Relaxed structures from a DFT study of Ga on P's site at the B core of the 30° Shockley partial in BP (F-43m)

They can include metastable forms and reference structures, such as a clean host or a free molecule. Learned potentials proposed many of the starting structures, and made any amorphous part.

The defect in the dipole's cell (B288GaP287, net moment 2 μB), relaxed in r2SCAN:
576
Lattice="17.1489 -15.7539 0.7958 16.2748 15.7539 -0.6512 0 0 12.8304" pbc="T T T"
P 10.005 7.538 -0.247
B 11.877 8.188 -0.156
B 22.994 8.188 -0.194
P 13.77 4.908 -0.102
P 19.335 4.909 -0.082
B 15.624 5.56 -0.082
B 21.172 5.571 -0.125
P 15.607 7.525 -0.094
P 21.155 7.524 -0.134
B 17.46 8.175 -0.09
P 17.466 10.138 -0.069
P 11.893 10.164 -0.137
B 13.768 10.806 -0.078
B 19.317 10.788 -0.086
P 17.543 2.289 -0.013
B 13.817 2.944 -0.048
B 19.377 2.948 -0.039
P 13.815 12.773 -0.015
P 19.342 12.751 -0.036
B 15.689 13.428 0.009
P 10.333 -0.367 0.147
P 15.79 -0.332 0.087
B 12.125 0.316 0.077
B 17.62 0.325 0.067
B 10.366 -2.343 0.245
B 21.469 -2.281 0.212
P 23.419 -5.549 0.36
B 8.577 -5.027 0.381
B 25.29 -4.864 0.449
P 8.579 -3.116 0.375
P 25.292 -2.861 0.406
P 6.719 -5.63 0.47
B 4.905 -2.35 0.573
B 27.209 -2.255 0.727
P 4.957 -0.354 0.703
B 3.175 0.33 0.784
P 32.967 -0.339 0.921
B 31.15 0.331 0.965
P 3.364 2.308 0.954
B 5.264 2.95 1.03
P 27.366 -0.285 1.087
P 5.306 4.921 1.099
B 27.6 3.022 1.227
P 27.621 4.964 1.257
B 7.188 5.551 1.255
B 9.07 8.212 1.323
P 9.144 2.241 1.43
P 25.768 2.394 1.411
P 10.962 4.902 1.424
B 23.935 5.607 1.375
P 23.923 7.547 1.383
B 11.001 2.93 1.49
B 22.142 2.966 1.505
P 16.559 4.906 1.532
P 22.106 4.925 1.467
B 12.824 5.561 1.482
B 18.405 5.56 1.521
P 12.813 7.532 1.464
P 18.386 7.519 1.51
B 14.677 8.181 1.505
B 20.231 8.172 1.482
P 14.688 10.149 1.527
P 20.231 10.126 1.498
B 16.55 10.799 1.544
P 7.673 -0.542 1.598
B 20.405 0.332 1.643
P 14.762 2.287 1.582
P 20.317 2.296 1.565
B 16.605 2.943 1.579
P 16.59 12.765 1.601
B 18.447 13.423 1.594
P 14.971 -13.437 1.748
B 16.835 -12.796 1.722
B 14.978 -7.491 1.708
P 13.024 -0.342 1.714
P 18.574 -0.329 1.673
P 24.075 -0.276 1.668
B 9.383 0.292 1.716
B 14.854 0.323 1.682
P 16.876 -10.836 1.79
B 18.733 -10.162 1.818
B 13.189 -10.144 1.849
P 18.759 -8.191 1.837
P 15.018 -5.57 1.837
B 16.865 -4.917 1.821
P 16.821 -2.952 1.778
B 13.111 -2.305 1.792
B 18.664 -2.294 1.773
P 13.191 -8.189 1.877
B 20.628 -7.538 1.874
P 20.599 -5.566 1.87
B 11.319 -4.939 1.891
B 22.463 -4.901 1.929
P 11.288 -2.98 1.851
P 22.43 -2.928 1.864
B 24.283 -2.233 1.922
P 24.354 -8.211 2.028
B 9.497 -7.564 1.972
P 9.49 -5.622 1.977
B 7.648 -2.438 1.966
B 25.762 0.535 1.986
P 26.232 -5.55 2.096
B 5.798 -4.983 2.096
P 5.81 -3.039 2.128
B 28.116 -4.922 2.252
P 28.153 -2.949 2.319
B 6.027 0.294 2.278
B 30.055 -2.315 2.392
P 2.267 -0.344 2.371
B 0.451 0.328 2.415
P 30.244 -0.335 2.556
B 28.463 0.332 2.633
P 6.214 2.259 2.627
P 28.51 2.327 2.775
B 8.131 2.868 2.941
P 8.133 4.87 2.903
B 26.702 5.617 2.883
B 24.841 3.115 2.978
P 24.842 5.015 2.974
B 10.005 5.549 2.992
P 10.005 7.539 2.961
B 23 8.18 3.013
P 11.959 2.277 3.142
P 23.057 2.334 3.114
P 13.767 4.907 3.106
P 19.339 4.908 3.124
B 15.622 5.56 3.126
B 21.178 5.568 3.082
P 15.607 7.525 3.113
P 21.158 7.523 3.073
B 11.877 8.19 3.053
B 17.461 8.176 3.117
P 17.47 10.14 3.137
P 11.891 10.167 3.074
B 13.765 10.807 3.133
B 19.323 10.792 3.119
B 23.091 0.355 3.219
P 17.549 2.288 3.193
B 13.812 2.941 3.162
B 19.384 2.946 3.168
P 13.809 12.775 3.198
P 19.358 12.757 3.168
B 15.681 13.43 3.221
P 17.729 -13.439 3.333
P 15.806 -0.333 3.291
P 21.303 -0.315 3.282
B 12.066 0.315 3.305
B 17.638 0.325 3.27
B 14.067 -12.773 3.38
B 19.602 -12.779 3.361
P 14.108 -10.803 3.433
P 19.652 -10.812 3.424
B 15.968 -10.286 3.379
B 17.966 -7.491 3.432
P 17.795 -5.568 3.438
B 14.089 -4.923 3.449
P 14.049 -2.961 3.398
P 19.611 -2.944 3.403
B 15.882 -2.298 3.371
B 21.46 -2.278 3.424
P 10.232 -0.374 3.376
B 21.527 -10.168 3.486
Ga 15.923 -8.185 3.504
P 21.546 -8.192 3.506
B 12.271 -7.534 3.497
P 12.253 -5.583 3.483
B 19.661 -4.905 3.457
B 10.351 -2.33 3.456
P 10.43 -8.2 3.551
B 23.418 -7.539 3.599
P 23.419 -5.55 3.568
B 8.553 -4.963 3.594
P 8.54 -3.002 3.591
P 25.304 -2.873 3.608
P 6.717 -5.625 3.678
B 25.294 -4.87 3.654
B 4.938 -2.352 3.778
B 27.234 -2.266 3.918
P 5.078 -0.373 3.885
B 25.799 0.532 3.874
B 3.248 0.321 3.964
P 27.477 -0.298 4.188
P 32.943 -0.337 4.152
B 31.123 0.334 4.201
P 3.377 2.302 4.154
B 5.271 2.942 4.227
P 5.31 4.918 4.303
B 27.616 3.031 4.406
P 25.794 2.39 4.477
P 27.63 4.971 4.456
B 7.191 5.55 4.46
B 9.07 8.213 4.532
P 9.118 2.231 4.647
P 10.956 4.896 4.633
B 23.934 5.609 4.608
P 23.923 7.549 4.606
B 10.989 2.921 4.699
B 22.137 2.968 4.723
P 16.56 4.906 4.738
P 22.104 4.926 4.682
B 12.822 5.558 4.69
B 18.405 5.559 4.727
P 12.812 7.529 4.671
P 18.385 7.519 4.716
B 14.677 8.179 4.712
B 20.229 8.17 4.688
P 14.69 10.147 4.734
P 20.228 10.124 4.707
P 24.18 -0.269 4.764
P 14.765 2.287 4.786
P 20.313 2.296 4.782
B 16.607 2.943 4.784
B 16.552 10.798 4.75
P 16.595 12.764 4.805
B 18.453 13.422 4.796
P 13.041 -0.34 4.902
P 18.563 -0.329 4.898
B 14.865 0.323 4.876
B 20.388 0.332 4.873
P 14.962 -13.431 4.966
B 16.824 -12.778 4.958
P 16.866 -10.802 5.006
B 18.729 -10.154 5.026
B 16.855 -4.917 5.038
P 16.818 -2.953 4.988
B 13.114 -2.303 4.995
B 18.66 -2.294 4.986
B 9.275 0.28 4.985
B 13.197 -10.127 5.058
P 13.185 -8.169 5.106
P 18.748 -8.185 5.057
B 20.624 -7.533 5.104
P 15 -5.557 5.076
P 20.602 -5.561 5.081
B 11.32 -4.938 5.093
B 22.469 -4.896 5.137
P 11.291 -2.98 5.051
P 22.441 -2.919 5.068
B 24.306 -2.225 5.113
P 24.355 -8.211 5.236
B 9.497 -7.565 5.168
B 14.978 -7.471 5.152
P 9.492 -5.624 5.165
P 26.229 -5.548 5.306
B 5.793 -4.988 5.308
B 7.623 -2.431 5.263
P 5.797 -3.046 5.353
B 28.11 -4.916 5.464
P 28.144 -2.939 5.536
B 30.04 -2.308 5.607
P 2.296 -0.344 5.557
B 0.478 0.329 5.606
B 5.913 0.312 5.551
P 7.613 -0.538 5.665
P 30.158 -0.323 5.792
P 6.189 2.271 5.848
B 28.314 0.361 5.872
P 28.469 2.339 5.988
P 8.128 4.874 6.113
B 26.704 5.608 6.089
B 8.121 2.877 6.153
B 24.901 2.962 6.177
P 24.873 4.934 6.176
B 10.004 5.549 6.2
P 10.006 7.538 6.168
B 22.993 8.188 6.221
P 11.969 2.278 6.345
P 23.082 2.314 6.315
P 13.77 4.908 6.313
P 19.335 4.909 6.332
B 15.624 5.56 6.333
B 21.172 5.571 6.29
P 15.607 7.525 6.32
P 21.154 7.524 6.281
B 11.878 8.188 6.259
B 17.461 8.175 6.324
P 17.467 10.138 6.345
P 11.893 10.165 6.278
B 13.768 10.806 6.337
B 19.317 10.789 6.328
B 23.225 0.359 6.4
P 17.543 2.289 6.402
B 13.817 2.944 6.367
B 19.377 2.949 6.377
P 13.815 12.774 6.4
P 19.342 12.752 6.379
B 15.689 13.429 6.424
P 17.738 -13.44 6.541
P 15.79 -0.332 6.502
P 21.375 -0.318 6.47
B 12.125 0.316 6.492
B 17.619 0.325 6.482
B 14.052 -12.766 6.593
B 19.608 -12.778 6.563
P 14.095 -10.801 6.644
P 19.653 -10.811 6.629
B 15.942 -10.138 6.62
P 17.8 -5.566 6.644
P 14.037 -2.942 6.616
P 19.616 -2.945 6.609
B 15.876 -2.294 6.58
B 21.468 -2.28 6.628
P 10.333 -0.367 6.562
B 21.528 -10.169 6.692
P 15.941 -8.169 6.665
P 21.553 -8.192 6.718
B 12.241 -7.537 6.708
B 17.805 -7.528 6.653
P 12.244 -5.578 6.696
B 14.076 -4.889 6.661
B 19.655 -4.911 6.665
B 10.366 -2.343 6.66
P 10.411 -8.197 6.766
B 23.422 -7.538 6.809
P 23.419 -5.549 6.777
B 8.577 -5.027 6.796
P 8.579 -3.116 6.791
P 25.293 -2.86 6.822
P 6.719 -5.63 6.885
B 25.29 -4.864 6.864
B 4.905 -2.349 6.988
B 27.21 -2.253 7.143
P 4.957 -0.354 7.118
B 3.176 0.331 7.2
P 32.966 -0.337 7.338
B 31.151 0.336 7.382
P 3.364 2.309 7.37
B 5.264 2.951 7.445
P 27.367 -0.283 7.503
P 5.306 4.922 7.515
B 27.6 3.024 7.643
P 27.62 4.965 7.673
B 7.188 5.552 7.67
B 9.071 8.212 7.738
P 9.144 2.241 7.845
P 25.768 2.395 7.826
P 10.962 4.902 7.838
B 23.934 5.607 7.79
P 23.918 7.547 7.8
B 11.001 2.931 7.905
B 22.141 2.966 7.921
P 16.559 4.906 7.947
P 22.105 4.925 7.882
B 12.825 5.561 7.897
B 18.405 5.56 7.936
P 12.814 7.532 7.879
P 18.386 7.52 7.925
B 14.677 8.181 7.92
B 20.231 8.172 7.896
P 14.689 10.149 7.942
P 20.231 10.126 7.913
P 7.673 -0.542 8.013
P 14.762 2.288 7.997
P 20.317 2.296 7.981
B 16.605 2.944 7.994
B 16.551 10.799 7.959
P 16.591 12.764 8.016
B 18.447 13.423 8.009
P 13.022 -0.335 8.133
P 18.574 -0.329 8.089
P 24.075 -0.275 8.083
B 9.383 0.292 8.131
B 14.854 0.326 8.098
B 20.404 0.333 8.058
P 14.968 -13.433 8.165
B 16.824 -12.77 8.156
P 16.866 -10.803 8.212
B 18.727 -10.153 8.233
B 16.863 -4.912 8.24
P 16.821 -2.95 8.193
B 13.107 -2.293 8.212
B 18.664 -2.293 8.189
B 13.185 -10.138 8.268
P 13.188 -8.183 8.292
P 18.743 -8.185 8.258
B 15.036 -7.529 8.276
B 20.608 -7.535 8.302
P 15.017 -5.566 8.255
P 20.601 -5.564 8.287
B 11.315 -4.936 8.307
B 22.462 -4.901 8.345
P 11.286 -2.976 8.268
P 22.43 -2.928 8.279
B 24.283 -2.233 8.337
P 24.356 -8.21 8.445
B 9.488 -7.564 8.39
P 9.488 -5.621 8.395
B 7.648 -2.438 8.381
B 25.763 0.536 8.402
P 26.233 -5.55 8.512
B 5.798 -4.983 8.511
P 5.81 -3.039 8.543
B 28.116 -4.921 8.667
P 28.154 -2.949 8.734
B 6.028 0.294 8.692
B 30.056 -2.314 8.808
P 2.267 -0.344 8.786
B 0.45 0.33 8.83
P 30.244 -0.334 8.971
B 28.465 0.337 9.049
P 6.215 2.258 9.041
P 28.514 2.332 9.19
P 8.133 4.87 9.318
B 26.698 5.616 9.298
B 8.131 2.868 9.356
B 24.839 3.114 9.393
P 24.84 5.014 9.388
B 10.006 5.549 9.407
P 10.007 7.539 9.376
B 22.997 8.18 9.429
P 23.056 2.333 9.529
P 13.767 4.907 9.521
P 19.339 4.908 9.54
B 15.623 5.56 9.541
B 21.178 5.569 9.497
P 15.607 7.525 9.528
P 21.156 7.523 9.489
B 11.878 8.19 9.468
B 17.461 8.176 9.532
P 11.891 10.167 9.489
B 13.766 10.807 9.548
B 19.323 10.792 9.534
B 23.09 0.354 9.634
P 11.959 2.28 9.558
P 17.549 2.289 9.608
B 13.811 2.942 9.577
B 19.384 2.947 9.583
P 17.47 10.14 9.552
P 13.809 12.774 9.613
P 19.358 12.755 9.583
B 15.682 13.427 9.636
P 17.726 -13.438 9.748
P 15.806 -0.331 9.706
P 21.303 -0.317 9.697
B 12.064 0.32 9.722
B 17.638 0.326 9.685
B 14.074 -12.762 9.797
B 19.6 -12.777 9.775
P 19.65 -10.81 9.839
B 15.951 -10.148 9.83
P 14.047 -2.954 9.813
P 19.611 -2.949 9.818
B 15.883 -2.294 9.785
B 21.457 -2.28 9.839
P 10.231 -0.372 9.792
P 14.102 -10.801 9.85
B 21.524 -10.166 9.901
P 15.96 -8.185 9.859
P 21.546 -8.19 9.921
B 12.263 -7.536 9.906
B 17.814 -7.532 9.86
P 12.252 -5.582 9.899
P 17.8 -5.567 9.851
B 14.088 -4.915 9.857
B 19.654 -4.913 9.871
B 10.349 -2.328 9.872
P 10.424 -8.201 9.966
B 23.418 -7.538 10.014
P 23.421 -5.549 9.983
B 8.551 -4.961 10.01
P 8.539 -3 10.007
P 25.305 -2.873 10.023
P 6.715 -5.625 10.094
B 25.295 -4.87 10.069
B 4.938 -2.352 10.193
B 27.234 -2.266 10.332
P 5.079 -0.374 10.3
B 25.799 0.53 10.289
B 3.249 0.32 10.378
P 27.477 -0.298 10.602
P 32.943 -0.341 10.565
B 31.124 0.332 10.616
P 3.378 2.302 10.567
B 5.272 2.942 10.641
P 5.311 4.917 10.716
B 27.614 3.028 10.821
P 25.793 2.389 10.891
P 27.624 4.967 10.872
B 7.191 5.55 10.874
B 9.072 8.213 10.945
P 10.956 4.897 11.048
B 23.933 5.609 11.023
P 23.92 7.548 11.021
P 9.118 2.232 11.062
B 10.988 2.923 11.115
B 22.137 2.968 11.138
P 22.103 4.926 11.098
B 12.822 5.558 11.105
B 18.405 5.559 11.143
P 12.813 7.529 11.087
P 18.385 7.519 11.132
B 14.677 8.179 11.127
B 20.229 8.17 11.104
P 14.69 10.146 11.149
P 20.227 10.124 11.123
P 24.18 -0.27 11.179
P 14.765 2.288 11.201
P 20.313 2.296 11.197
B 16.607 2.944 11.199
P 16.56 4.906 11.153
B 16.553 10.798 11.166
P 16.595 12.763 11.22
B 18.455 13.42 11.211
P 13.04 -0.337 11.317
P 18.564 -0.33 11.313
B 14.864 0.325 11.292
B 20.388 0.332 11.288
P 14.963 -13.436 11.38
B 16.822 -12.775 11.368
P 16.866 -10.81 11.425
B 18.728 -10.154 11.444
B 16.864 -4.913 11.447
P 16.82 -2.951 11.402
B 13.113 -2.299 11.407
B 18.662 -2.294 11.4
B 9.274 0.281 11.401
B 13.188 -10.14 11.472
P 13.193 -8.187 11.498
P 18.746 -8.186 11.468
B 15.038 -7.532 11.452
B 20.611 -7.533 11.509
P 15.02 -5.57 11.461
P 20.604 -5.561 11.493
B 11.32 -4.938 11.506
P 11.291 -2.979 11.466
P 22.441 -2.92 11.482
B 24.306 -2.226 11.528
P 24.358 -8.211 11.648
B 9.494 -7.565 11.581
P 9.491 -5.624 11.581
B 22.468 -4.896 11.55
P 26.23 -5.548 11.721
B 5.792 -4.987 11.724
B 7.622 -2.431 11.679
P 5.797 -3.046 11.769
B 28.11 -4.917 11.879
P 28.144 -2.94 11.951
B 30.04 -2.31 12.022
P 2.298 -0.349 11.97
B 0.481 0.321 12.014
B 5.913 0.312 11.966
P 7.613 -0.538 12.08
P 30.158 -0.326 12.206
B 28.314 0.359 12.287
P 6.189 2.271 12.263
P 28.469 2.336 12.402
P 8.128 4.874 12.528
B 26.704 5.605 12.504
B 8.12 2.877 12.568
B 24.901 2.961 12.592
P 24.872 4.933 12.591
B 10.004 5.55 12.616
P 23.081 2.314 12.73
B 23.225 0.358 12.815
P 11.969 2.278 12.76
P 17.741 -13.454 12.944
P 21.375 -0.319 12.885
B 14.052 -12.772 13.006
B 19.61 -12.783 12.976
P 19.656 -10.815 13.043
B 15.947 -10.158 13.037
P 14.042 -2.95 13.018
P 19.617 -2.945 13.023
B 15.878 -2.296 12.993
P 14.095 -10.808 13.058
B 21.53 -10.171 13.105
P 15.96 -8.191 13.054
P 21.557 -8.194 13.121
B 12.253 -7.539 13.107
B 17.815 -7.531 13.067
P 12.248 -5.582 13.108
P 17.802 -5.568 13.058
B 14.081 -4.907 13.057
B 19.657 -4.911 13.077
P 10.416 -8.201 13.172
B 23.424 -7.539 13.218
